ωB97M-V/SMD//B3LYP-D4 gives the second intermediate in the aqueous cleavage of the Si-N bond of Si(OSiH3)3-NHSiH3 (a cluster model of silicon oxynitride) by HF (3 further explicit waters, etchant at 1 mol/L, associative path; at this point: adduct) a Wiberg bond index of the Si–N bond to the leaving group of 0.44, a partial charge on the central Si from IAO population analysis of 1.88 e, a charge of the departing N atom in the intrinsic atomic orbital basis of -0.94 e and a Si-F Wiberg bond order (new bond) of 0.49. ωB97M-V/SMD//B3LYP-D4 predicts that the sixth transition state in the aqueous cleavage of the Si-N bond of Si(NH2)3-NHSiH3 (a cluster model of silicon nitride) by two HF (3 further explicit waters, etchant at 1 mol/L, its parts already together, associative path; at this point: Si-N breaks) has a Wiberg bond index of the Si–N bond to the leaving group of 0.15, a partial charge on the central Si from IAO population analysis of 1.83 e and a charge of the departing N atom in the intrinsic atomic orbital basis of -0.99 e. ωB97M-V/SMD//B3LYP-D4 gives the second transition state in the aqueous cleavage of the Si-N bond of Si(NH2)2F-NHSiH3 (a cluster model of silicon nitride) by HF2⁻ (4 further explicit waters, etchant at 1 mol/L, associative path; at this point: H transfer) a Wiberg bond index of the Si–N bond to the leaving group of 0.76, a partial charge on the central Si from IAO population analysis of 1.84 e and a charge of the departing N atom in the intrinsic atomic orbital basis of -1.19 e. ωB97M-V/SMD//B3LYP-D4 gives the second intermediate in the aqueous cleavage of the Si-N bond of Si(NHSiH3)2(NH2)-NH2 (a cluster model of silicon nitride) by F⁻ (3 further explicit waters, etchant at 1 mol/L, associative path; at this point: adduct) a Wiberg bond index of the Si–N bond to the leaving group of 0.45, a partial charge on the central Si from IAO population analysis of 1.75 e, a charge of the departing N atom in the intrinsic atomic orbital basis of -0.78 e and a Si-F Wiberg bond order (new bond) of 0.44. ωB97M-V/SMD//B3LYP-D4 gives the second transition state in the aqueous cleavage of the Si-N bond of Si(NH2)2F-NH2 (a cluster model of silicon nitride) by acid hydrolysis with H3O⁺ (3 further explicit waters, etchant at 1 mol/L, associative path; at this point: H transfer) a Wiberg bond index of the Si–N bond to the leaving group of 0.43, a partial charge on the central Si from IAO population analysis of 1.82 e and a charge of the departing N atom in the intrinsic atomic orbital basis of -0.77 e. ωB97M-V/SMD//B3LYP-D4 gives the first intermediate in the aqueous cleavage of the Si-N bond of Si(NH2)2F-NHSiH3 (a cluster model of silicon nitride) by H2O2 (keeping its O-O bond) (3 further explicit waters, etchant at 1 mol/L, associative path; at this point: adduct) a Wiberg bond index of the Si–N bond to the leaving group of 0.77, a partial charge on the central Si from IAO population analysis of 1.79 e, a charge of the departing N atom in the intrinsic atomic orbital basis of -1.18 e and a Si-O Wiberg bond order (new bond) of 0.37. ωB97M-V/SMD//B3LYP-D4 predicts that the second transition state in the aqueous cleavage of the Si-N bond of Si(NH2)2-NH in the ring Si(NH2)2NH(SiH2NH) (a cluster model of silicon nitride) by HF with H3O⁺ (3 further explicit waters, etchant at 1 mol/L, its parts already together, associative path; at this point: H transfer) has a Wiberg bond index of the Si–N bond to the leaving group of 0.61, a partial charge on the central Si from IAO population analysis of 1.77 e and a charge of the departing N atom in the intrinsic atomic orbital basis of -1.12 e. ωB97M-V/SMD//B3LYP-D4 predicts that the second transition state in the aqueous cleavage of the Si-N bond of Si(NH2)F2-N(SiH3)2 (a cluster model of silicon nitride) by F⁻ (3 further explicit waters, etchant at 1 mol/L, associative path; at this point: Si-O forms and 2 H transfers) has a Wiberg bond index of the Si–N bond to the leaving group of 0.62, a partial charge on the central Si from IAO population analysis of 1.87 e, a charge of the departing N atom in the intrinsic atomic orbital basis of -1.31 e and a Si-O WBO (bond being formed) of 0.31.